DFT results

1. AlTiTaO6 [P42nm]: r²SCAN+U density 6.29 g/cc, decomposition energy (negative if stable) 21 meV atom⁻¹
2. tetragonal Cs<sub>9</sub>Cr<sub>2</sub>P<sub>4</sub>H<sub>5</sub> [#139]: r²SCAN+rVV10 density 3.61 g/cc, decomposition energy (negative if stable) 61 meV atom⁻¹, atomization energy per atom 2.38 eV atom⁻¹
3. triclinic K<sub>2</sub>Ti<sub>2</sub>F<sub>9</sub> [#1]: r²SCAN+U density 2.78 g/cc, decomposition energy (negative if stable) 52 meV atom⁻¹
4. orthorhombic RbNaPtAs<sub>2</sub> [#57]: DFT-r2SCAN density 4.61 g/cc, decomposition energy (negative if stable) 61 meV atom⁻¹, atomization energy per atom 3.20 eV atom⁻¹
5. WCoGe [Pnma], no spin: DFT-r2SCAN density 13.23 g/cc, atomization energy per atom 5.42 eV atom⁻¹, density of states at the Fermi level 0.59 per eV per atom
6. triclinic C<sub>4</sub>H<sub>10</sub>O<sub>3</sub>Se<sub>3</sub> [#1]: r²SCAN+D3 density 2.37 g/cc
7. hexagonal MnCu [#194]: DFT-PBE density 7.92 g/cc, atomization energy per atom 3.55 eV atom⁻¹, density of states at the Fermi level 0.69 per eV per atom
8. hexagonal FePd<sub>7</sub> [#194]: DFT-r2SCAN density 11.31 g/cc, decomposition energy (negative if stable) 37 meV atom⁻¹, atomization energy per atom 4.25 eV atom⁻¹, density of states at the Fermi level 0.90 per eV per atom
9. Ca2CoFeO6 [P-1]: r²SCAN+U density 4.54 g/cc, decomposition energy (negative if stable) 54 meV atom⁻¹, density of states at the Fermi level 0.04 per eV per atom
10. tetragonal triberyllium diphosphide [#122]: DFT-r2SCAN density 2.25 g/cc, decomposition energy (negative if stable) -93 meV atom⁻¹, atomization energy per atom 3.97 eV atom⁻¹ [measured: Be3P2 (cubic, anti-Mn2O3 type, Ia-3): density 2.25 g/cm³ (298 K)]
11. orthorhombic ScHfBr<sub>4</sub>F<sub>2</sub> [#65]: r²SCAN+rVV10 density 4.90 g/cc, decomposition energy (negative if stable) 31 meV atom⁻¹, atomization energy per atom 4.81 eV atom⁻¹
12. BSCl [Amm2]: rev-vdW-DF2 density 1.99 g/cc, decomposition energy (negative if stable) 54 meV atom⁻¹
13. cubic Sr<sub>2</sub>ZnTl [#225]: DFT-r2SCAN density 5.85 g/cc, atomization energy per atom 2.13 eV atom⁻¹, density of states at the Fermi level 0.737 per eV per atom
14. tetragonal MgRu<sub>2</sub>Si<sub>2</sub> [#139]: DFT-PBE density 5.89 g/cc, decomposition energy (negative if stable) 2 meV atom⁻¹, atomization energy per atom 5.33 eV atom⁻¹, density of states at the Fermi level 0.22 per eV per atom
15. tetragonal yttrium orthotantalate [#141]: DFT-r2SCAN density 6.32 g/cc, decomposition energy (negative if stable) 143 meV atom⁻¹, atomization energy per atom 7.33 eV atom⁻¹ [measured: YTaO4 (phase not stated): density 7.5 g/cm³ (Nb-activated phosphor)]
16. hexagonal HfFe<sub>3</sub>B<sub>2</sub> [#191]: DFT-PBE density 9.68 g/cc, decomposition energy (negative if stable) 27 meV atom⁻¹, atomization energy per atom 6.08 eV atom⁻¹, density of states at the Fermi level 0.76 per eV per atom
17. tetragonal tungsten(V) oxytrichloride [#136], no spin: r²SCAN+rVV10 density 4.70 g/cc, atomization energy per atom 4.52 eV atom⁻¹
18. cubic ScCo<sub>4</sub>Cu [#216]: DFT-r2SCAN density 7.51 g/cc, decomposition energy (negative if stable) 71 meV atom⁻¹, atomization energy per atom 4.55 eV atom⁻¹, density of states at the Fermi level 0.74 per eV per atom
19. orthorhombic La<sub>6</sub>CoInSi [#71]: DFT-r2SCAN density 6.23 g/cc, decomposition energy (negative if stable) 43 meV atom⁻¹, atomization energy per atom 4.29 eV atom⁻¹, density of states at the Fermi level 0.80 per eV per atom
20. RuTcI4Cl2 [C2/m]: HSE06+D3 density 5.53 g/cc
21. tetragonal ZnNiO<sub>2</sub> [#123]: r²SCAN+U+rVV10 density 6.94 g/cc, decomposition energy (negative if stable) 41 meV atom⁻¹
22. rhombohedral Gd<sub>2</sub>Ir<sub>6</sub>Cu<sub>6</sub>Zn<sub>5</sub> [#166]: DFT-r2SCAN density 12.72 g/cc, atomization energy per atom 4.59 eV atom⁻¹, density of states at the Fermi level 0.42 per eV per atom
23. triclinic Tl<sub>4</sub>TeO<sub>5</sub> [#2]: r²SCAN+rVV10 density 9.44 g/cc, decomposition energy (negative if stable) 11 meV atom⁻¹, atomization energy per atom 3.59 eV atom⁻¹
24. cubic LiCa<sub>2</sub>Ag [#225]: DFT-r2SCAN density 2.98 g/cc, decomposition energy (negative if stable) 44 meV atom⁻¹, atomization energy per atom 2.29 eV atom⁻¹, density of states at the Fermi level 0.94 per eV per atom